Calculated properties

Crystal	Space group	Functional	Enthalpy of formation [eV/atom]
cubic ScAlRh₂ intermetallic	#225	PBEsol	-1.09